Simulation summary

Within r2SCAN+U, CdCo2F6 [P-31m] is found to have an energy above hull (E_hull) of 25 meV per atom and a density ρ of 4.97 g/cc.

Within r2SCAN+rVV10 shifted to the HSE06 gap, AgGaGe2Se6 [Cc] is found to have a long-wavelength refractive index of 2.61, an ε∞ of 6.79, a real part of the complex refractive index at 589 nm of 2.88, a double refraction at long wavelengths of 0.037, a birefringence (λ = 589 nm) of 0.078 and a photon energy at which the direct absorption coefficient reaches 1 μm⁻¹ of 2.22 eV. Experimentally, AgGaGe2Se6 (Fdd2) has a size of the birefringence of 0.114 (at 1064.2 nm, n_a - n_c, biaxial).

BaCuSn2 [Cmcm] was studied in DFT-r2SCAN, where its (ρλ)_max (worst transport axis) equals 42.9 ×10⁻¹⁶ Ω m².

Within r2SCAN shifted to the HSE06 gap + SOC, KLiTeI6 [P312] is found to have a long-wavelength refractive index of 2.49, an ε∞ of 6.19, a real part of the complex refractive index at 589 nm of 3.35, a double refraction at long wavelengths of 0.091, a birefringence (λ = 589 nm) of 0.406 and a photon energy at which the direct absorption coefficient reaches 1 μm⁻¹ of 2.10 eV.

RaFeN3 [Cmcm] was studied in DFT-r2SCAN, where its mean atomic spin moment of iron including its induced spin density equals 2.33 μB.

Li2UNpN4 [I-4m2] was studied in DFT-r2SCAN, where its shortest U–N distance equals 2.20 angstrom, its shortest Li–N distance equals 2.22 angstrom and its shortest Np–N distance equals 2.26 angstrom.

Within DFT-r2SCAN, K2PtH6 [Fm-3m] is found to have a number of 3p electrons per potassium atom in filled states of 6.0, a centroid of the occupied K 3p PDOS (E_VBM = 0) of -11.47 eV, a number of 5d electrons per platinum atom in filled states of 8.8, a centroid of the occupied Pt 5d PDOS (E_VBM = 0) of -1.68 eV, a number of 1s electrons per hydrogen atom in filled states of 1.3 and a centroid of the occupied H 1s PDOS (E_VBM = 0) of -1.31 eV.

Within r2SCAN+rVV10 shifted to the HSE06 gap, ZrBr4 [P2/c] is found to have a real part of the refractive index at 589 nm with the electric field 35° off the a axis of 2.11, a nb(589 nm) of 2.14 and a 589 nm refractive index for polarization 54° off the c-axis of 2.23.

Sr2Zn3InSn4 [P-4m2] was studied in DFT-r2SCAN, where its interband imaginary permittivity ε″ at 3 eV equals 20 and its interband imaginary permittivity ε″ at 5 eV equals 4.5.

Within r2SCAN+U, AgCuNiF6 [P-1] is found to have a copper site moment of 0.78 μB and a nickel site moment of 1.71 μB.

Sc2MnInC [P4/mmm] was studied in DFT-r2SCAN, where its magnetic moment per atom equals 0.00 μB per atom.

pyrochlore La2Ce2O7 was studied in DFT-r2SCAN, where its number of 4f electrons per cerium atom in filled states equals 0.9, its centroid of the occupied Ce 4f PDOS (E_VBM = 0) equals -0.84 eV, its number of 2p electrons per oxygen atom in filled states equals 4.7 and its centroid of the occupied O 2p PDOS (E_VBM = 0) equals -1.41 eV.

EuCrF5 [P2_1/c] was studied in r2SCAN+U, where its partial DOS of Eu 5d states at EF per eV and Eu atom equals 0.010, its partial DOS of Eu 4f states at EF per eV and Eu atom equals 4.21, its partial DOS of Cr 3d states at EF per eV and Cr atom equals 0.39 and its partial DOS of F 2p states at EF per eV and F atom equals 0.022.

Within DFT-r2SCAN, Ti5NbRu4 [P4/mmm] is found to have a mean imaginary part of the interband dielectric function from 800 to 2500 nm of 33.

NaFe3(PO4)3 [C2/c] was studied in r2SCAN+U, where its hydrostatic pressure coefficient of the energy gap equals 10.0 meV/GPa, its calculated derivative of the band gap with respect to ln V equals -1.10 eV, its calculated volume deformation potential of the minimum direct band gap equals -1.11 eV, its logarithmic derivative of the magnetic moment with respect to volume equals 0.03 and its B equals 110 GPa.

VPd5Au6 [Cmmm] was studied in DFT-r2SCAN, where its Fermi-level density of states g(EF) in the presence of SOC equals 0.48 per eV per atom.

Within r2SCAN+rVV10, Ag2SnSeS2 [Cmc2_1] is found to have a shear modulus of 10.5 GPa, a Young's modulus of 29.6 GPa, a Poisson ratio of 0.41, a density ρ of 5.26 g/cc, a B of 53.2 GPa and an A^U of 0.20.

Rb3Cd4F12 [Im-3m] was studied in DFT-r2SCAN, where its number of 4p electrons per rubidium atom in filled states equals 6.0, its centroid of the occupied Rb 4p PDOS (EF = 0) equals -7.57 eV, its number of 4d electrons per cadmium atom in filled states equals 9.9, its centroid of the occupied Cd 4d PDOS (EF = 0) equals -5.32 eV, its number of 2p electrons per fluorine atom in filled states equals 5.8 and its centroid of the occupied F 2p PDOS (EF = 0) equals -1.84 eV.

Within DFT-r2SCAN, Rh2AlSi [Cmcm] is found to have a plasma frequency of 4.92 eV, a Fermi velocity vF (rms) of 6.34 ×10⁵ m/s, a product of electrical resistivity ρ and carrier mean free path λ of 13.9 ×10⁻¹⁶ Ω m², a lowest plasma frequency ωp of 3.64 eV, a max. plasma freq. of 5.81 eV and a product of bulk resistivity and mean free path (ρ0λ) along the optimal axis of 10.2 ×10⁻¹⁶ Ω m².

Within DFT-r2SCAN, YScMg2 [Fm-3m] is found to have a formation energy per atom of -0.07 eV per atom.

Within r2SCAN+rVV10, ordered AgTe0.5Se0.5S [Cmc2_1] is found to have an electron effective mass m* of 1.10 m0.

Ca2RhN2 [C2/m] was studied in DFT-r2SCAN, where its EFG Vzz (Rh) equals -10.9 ×10²¹ V/m² and its quadrupole asymmetry parameter for rhodium equals 0.53.

Within DFT-r2SCAN, La4AgIn3 [P4/mmm] is found to have a shear modulus of 21.9 GPa, a Young's modulus of 57.3 GPa, a Poisson ratio of 0.31, a density ρ of 6.96 g/cc, a B of 49.6 GPa and an A^U of 1.6.

LiBaFeF6 [P312] was studied in r2SCAN+U, where its valence band effective density of states Nv at 300 K equals 9e+20 per cm³, its valence-band separation Ev1 − Ev2 within the VBM spin channel equals 0.00 eV and its energy separation between the spin-up and spin-down valence-band maxima equals 0.88 eV.

Within r2SCAN+U, ZnCrSF5 [P1] is found to have a cell volume per atom of 16.1 Å3/atom.

LaBi7Ti6O24 [P1] was studied in DFT-r2SCAN, where its E(VB) − E(VB−1) equals 0.10 eV.

BaCaBiI [R-3m] was studied in r2SCAN+rVV10, where its electron effective mass m* equals 0.58 m0.

Within r2SCAN+U, CuTiTeO6 [C2/c] is found to have a number of 3d electrons per copper atom in filled states of 9.2, a centroid of the occupied Cu 3d PDOS (E_VBM = 0) of -3.32 eV, a number of 3d electrons per titanium atom in filled states of 1.9, a centroid of the occupied Ti 3d PDOS (E_VBM = 0) of -3.15 eV, a number of 5s electrons per tellurium atom in filled states of 0.7 and a centroid of the occupied Te 5s PDOS (E_VBM = 0) of -9.39 eV.

Within r2SCAN+U+rVV10, AgMnCl4 [C2/c] is found to have an electron effective mass m* of 5.60 m0.

Within DFT-r2SCAN, Hf2CuGa3 [Cm] is found to have a partial DOS of Hf 5d states at EF per eV and Hf atom of 0.66, a partial DOS of Cu 3d states at EF per eV and Cu atom of 0.11, a partial DOS of Ga 4s states at EF per eV and Ga atom of 0.015 and a partial DOS of Ga 4p states at EF per eV and Ga atom of 0.14.

Sr3RuO6 [P2_1/c] was studied in DFT-r2SCAN, where its formation energy per atom equals -2.33 eV per atom.

Ba2RhAgIn6 [P-3m1] was studied in DFT-r2SCAN, where its optical reflectivity R at 450 nm equals 56 %, its optical reflectivity R at 550 nm equals 47 %, its optical reflectivity R at 633 nm equals 53 % and its optical reflectivity R at 650 nm equals 52 %.